Compound & Space group & Case & Method & Remark & Result & experimental value \\
\hline
AlPb₂Ir₃ & P4/mmm, No. 123 & - & HSE06 hybrid DFT & - & DOS within ~0.2 eV of EF 0.260 states/eV per atom & - \\
IrMn₃ & Pm3̄m, No. 221 & - & optB86b-vdW & - & DOS within ~0.2 eV of EF 1.464 states/eV per atom; mean carrier speed at the Fermi energy 3.463 10⁵ m/s; spin polarization around the Fermi energy 7.95 %; maximum site-projected spin moment 0.447 μB & IrMn3 (L12 (AuCu3 type), Pm-3m): ordered moment = 2.6 μB (for Mn) \\
GeSi₆C & R3m, No. 160 & - & GFN1-xTB (tight binding) & - & DOS within ~0.2 eV of EF 0.095 states/eV per atom & - \\
Sn₂In₇ & P3̄1m, No. 162 & biaxial ε∥ = +0.8%, (112̄0) plane & WC & doubtful & DOS within ~0.2 eV of EF 0.458 states/eV per atom & - \\
Zn₂YCa & Fm3̄m, No. 225 & - & r2SCAN meta-GGA & - & DOS within ~0.2 eV of EF 0.571 states/eV per atom; mean carrier speed at the Fermi energy 5.543 10⁵ m/s; ħω_p (directional average) 5.082 eV; product of resistivity and electron mean free path, averaged over directions 11.91 10⁻¹⁶ Ω m² & - \\
BaIrRhB2 & I-4m2 & - & DFT-LDA & - & DOS within ~0.2 eV of EF 0.245 states/eV per atom & - \\
GaCuMg₄ & I422, No. 97 & biaxial ε∥ = -3%, (100) plane & r2SCAN meta-GGA & - & DOS within ~0.2 eV of EF 0.344 states/eV per atom; ⟨σ∥⟩ (tension positive) -1.916 GPa & - \\
NiAuFe & I4mm, No. 107 & - & DFT (PBEsol) & - & DOS within ~0.2 eV of EF 0.975 states/eV per atom; mean carrier speed at the Fermi energy 3.043 10⁵ m/s; spin polarization around the Fermi energy -66.68 %; arithmetic mean of the Voigt and Reuss shear moduli 61.85 GPa; polycrystalline Young's modulus (Hill) 167.3 GPa; elastic stiffness coefficient c11 269.7 GPa & - \\
1T-zirconium ditelluride & P3̄m1, No. 164 & uniaxial strain ∥ [11̄00]: +4.5%, transverse dimensions constant & HSE06+D3(BJ) & - & DOS within ~0.2 eV of EF 0.175 states/eV per atom; mean carrier speed at the Fermi energy 4.446 10⁵ m/s; strain energy Es 14.36 meV/atom; applied uniaxial stress (σ > 0 for tension) 3.538 GPa & - \\
CuIrCa₂N₂ & Pmmm, No. 47 & - & WC & - & DOS within ~0.2 eV of EF 0.311 states/eV per atom & - \\
dihafnium silicide & I4/mcm, No. 140 & - & r2SCAN+SOC & - & DOS within ~0.2 eV of EF 0.363 states/eV per atom & - \\
InZnAg₂ & Cmmm, No. 65 & - & BEEF-vdW & - & DOS within ~0.2 eV of EF 0.297 states/eV per atom; mean carrier speed at the Fermi energy 10.45 10⁵ m/s; arithmetic mean of the Voigt and Reuss shear moduli 10.30 GPa; polycrystalline Young's modulus (Hill) 29.12 GPa; ν_VRH 0.414; isotropic aggregate VP 2.882 km s⁻¹ & - \\
FeVSb & P6₃/mmc, No. 194 & -3% strain applied along the [11̄00] axis & DFT (PBEsol) & - & DOS within ~0.2 eV of EF 1.382 states/eV per atom; strain energy Es 7.149 meV/atom; applied uniaxial stress (σ > 0 for tension) -5.195 GPa & - \\
In₃PtLa & I4mm, No. 107 & biaxial ε∥ = -1%, (001) plane & HSE06 hybrid DFT & - & DOS within ~0.2 eV of EF 0.412 states/eV per atom; strain energy Es 0.643 meV/atom; ⟨σ∥⟩ (tension positive) -0.294 GPa & - \\
TaSi₂C₃ & P3m1, No. 156 & - & WC & - & DOS within ~0.2 eV of EF 0.407 states/eV per atom & - \\
InNi₂Y₂ & Immm, No. 71 & - & r2SCAN+rVV10 & - & DOS within ~0.2 eV of EF 0.671 states/eV per atom & - \\